DFT results

At the GGA-PBEsol level, a substitutional tellurium impurity at the indium site (Te$_{In}$) in InBi in P4/nmm (1 in 16) (remark: doubtful: it relaxed to a cell whose proportions differ from the given one's by over 8%) shows an electronic density of states near the Fermi level (within about 0.4 eV) of 0.395 states/eV per atom. According to r²SCAN, a neutral Pd-on-In antisite in Sc4Pd3In in R-3m (32-atom cell) has an electronic density of states near the Fermi level (within about 0.4 eV) of 0.633 states/eV per atom. At the r2SCAN+rVV10 level, VPt$_{9}$Pd$_{2}$ in P4/mmm shows an electronic density of states near the Fermi level (within about 0.4 eV) of 1.236 states/eV per atom. According to GGA-PBEsol, Pd substituting for Ni (site 2 of 2) in Ni6InSn in P-6m2 (1 in 18) has an electronic density of states near the Fermi level (within about 0.4 eV) of 1.085 states/eV per atom. According to SCAN, YSc$_{2}$ZrSb$_{2}$ in I4mm has an electronic density of states near the Fermi level (within about 0.4 eV) of 0.951 states/eV per atom. At the MS0 level, a neutral H interstitial in Sr6AgIn in C2/m (32-atom cell) shows an electronic density of states near the Fermi level (within about 0.4 eV) of 0.879 states/eV per atom. At the HSE level, Ir5Co9 in P3m1 shows an electronic density of states near the Fermi level (within about 0.4 eV) of 0.359 states/eV per atom, a spin polarization around the Fermi energy of -18.91 % and a maximum site-projected spin moment of 2.348 μB. At the HSE03 level, Mg$_{14}$CrGa in P$\bar{6}$m2 shows an electronic density of states near the Fermi level (within about 0.4 eV) of 0.329 states/eV per atom, a spin polarization around the Fermi energy of -6.17 % and a maximum site-projected spin moment of 4.347 μB. At the HISS level, a neutral rhodium vacancy defect (v$_{Rh}$) in RuRh$_{4}$ in C2/m (30-atom cell) shows an electronic density of states near the Fermi level (within about 0.4 eV) of 0.808 states/eV per atom. At the optB88-vdW level, TaPt$_{2}$S$_{3}$Se$_{3}$ in P3m1 shows an electronic density of states near the Fermi level (within about 0.4 eV) of 0.255 states/eV per atom. According to r²SCAN, Rh$_{2}$NiZn$_{3}$ in P$\bar{3}$m1 has an electronic density of states near the Fermi level (within about 0.4 eV) of 0.462 states/eV per atom. According to HSE12, a substitutional antimony impurity at the silicon site (Sb$_{Si}$) in ThSiSe in I4/mmm (1 in 10) has an electronic density of states near the Fermi level (within about 0.4 eV) of 0.143 states/eV per atom. According to r²SCAN, a substitutional barium impurity at the rubidium site (Ba$_{Rb}$) in Rb$_{2}$PdAgF$_{6}$ in I4/mmm (1 in 6) has an electronic density of states near the Fermi level (within about 0.4 eV) of 0.286 states/eV per atom. According to HISS, Sr$_{2}$RhPtN in P4/mmm has an electronic density of states near the Fermi level (within about 0.4 eV) of 0.197 states/eV per atom. At the OFR2 level, neutral yttrium on the gallium site (Y$_{Ga}$) in Y$_{2}$Ir$_{3}$Ga in R$\bar{3}$m (48-atom cell) shows an electronic density of states near the Fermi level (within about 0.4 eV) of 0.605 states/eV per atom. According to OFR2, a neutral oxygen interstitial defect (O$_{i}$) in BaAg$_{2}$Al$_{2}$ in P4/nmm (30-atom cell) has an electronic density of states near the Fermi level (within about 0.4 eV) of 0.500 states/eV per atom. At the GGA-PBEsol level, V2Cr3 in I4/mmm shows an electronic density of states near the Fermi level (within about 0.4 eV) of 0.745 states/eV per atom. According to HISS, neutral magnesium on the platinum site (Mg$_{Pt}$) (site 3 of 5) in Mg$_{3}$Pt$_{12}$Ag in P4/mmm (32-atom cell) has an electronic density of states near the Fermi level (within about 0.4 eV) of 0.551 states/eV per atom. At the HISS level, a substitutional cadmium impurity at the palladium site (Cd$_{Pd}$) (12-fold site) in HfPd$_{5}$Al in P4/mmm (1 in 20) shows an electronic density of states near the Fermi level (within about 0.4 eV) of 0.114 states/eV per atom. At the HSE12s level, a neutral hydrogen interstitial defect (H$_{i}$) in VPd$_{5}$Au$_{2}$ in I4/mmm (32-atom cell) (remark: doubtful: the cells may be in different spin or electronic states, so their differences needn't come from the stated change) shows an electronic density of states near the Fermi level (within about 0.4 eV) of 0.276 states/eV per atom. At the HISS+SOC level, ordered NbWS$_{2.5}$Se$_{1.5}$ in P1 shows an electronic density of states near the Fermi level (within about 0.4 eV) of 0.249 states/eV per atom. At the HSEsol level, a substitutional arsenic impurity at the iron site (As$_{Fe}$) (next to 4 Fe and 4 Si) in D03 Fe$_{3}$Si (1 in 24) shows an electronic density of states near the Fermi level (within about 0.4 eV) of 0.280 states/eV per atom, a spin polarization around the Fermi energy of -22.08 %, a M$_{tot}$ per cell of 58.46 μB and a maximum site-projected spin moment of 3.026 μB. At the r²SCAN level, a substitutional sodium impurity at the platinum site (Na$_{Pt}$) in Cu3Au-type VPt$_{3}$ (1 in 24) shows an electronic density of states near the Fermi level (within about 0.4 eV) of 0.830 states/eV per atom, a spin polarization around the Fermi energy of 64.31 %, a M$_{tot}$ per cell of 11.01 μB and a maximum site-projected spin moment of 1.799 μB. According to r2SCAN+SOC, Ta$_{13}$Cr$_{3}$ in Amm2 has an electronic density of states near the Fermi level (within about 0.4 eV) of 1.167 states/eV per atom. According to GGA-PBEsol, a substitutional palladium impurity at the titanium site (Pd$_{Ti}$) in corundum-type Ti$_{2}$O$_{3}$ in R$\bar{3}$c (1 in 16) has an electronic density of states near the Fermi level (within about 0.4 eV) of 0.515 states/eV per atom. According to r2SCAN+SOC, La$_{3}$Ni$_{3}$Au$_{3}$Sn$_{5}$Sb in P1 (close pair) has an electronic density of states near the Fermi level (within about 0.4 eV) of 0.397 states/eV per atom. According to GGA-PBEsol, a neutral C vacancy (site 2 of 2) in Hf6C3N2O in P-1 (36-atom cell) has an electronic density of states near the Fermi level (within about 0.4 eV) of 0.278 states/eV per atom. At the r²SCAN level, Ba$_{3}$LaO$_{4}$ in Pmn2$_{1}$ shows an electronic density of states near the Fermi level (within about 0.4 eV) of 0.439 states/eV per atom. According to r²SCAN, a substitutional phosphorus impurity at the selenium site (P$_{Se}$) (site 2 of 4) in ordered TaW$_{0.5}$Mo$_{0.5}$Se$_{4}$ in P$\bar{6}$m2 (1 in 32) (remark: doubtful: the cells may differ in a second way, such as a distortion that only some of them made, so their differences needn't come from the stated change) has an electronic density of states near the Fermi level (within about 0.4 eV) of 0.397 states/eV per atom. At the r²SCAN level, Ti2VTa2C5 in Cm shows an electronic density of states near the Fermi level (within about 0.4 eV) of 0.323 states/eV per atom. At the r²SCAN level, neutral rhodium on the scandium site (Rh$_{Sc}$) (site 1 of 2) in Sc$_{2}$Rh$_{4}$ZnGa in P4/mmm (32-atom cell) shows an electronic density of states near the Fermi level (within about 0.4 eV) of 0.384 states/eV per atom. According to rev-vdW-DF2, LaRh$_{6}$Ge$_{4}$ in P$\bar{6}$m2 has an electronic density of states near the Fermi level (within about 0.4 eV) of 0.423 states/eV per atom.